Calculations on Ge2PbSe3 [Cmcm] with r2SCAN yield a mean atomic volume of 25.0 Å³ per atom.

With r2SCAN+SOC, we obtain for a neutral V_Nb center (site 3 of 3) in CN2Nb3 [P-6m2] (48-atom cell, from the pure elements) (remark: doubtful: it includes the strain energy of another functional's geometry) a ΔEf of 4.10 eV.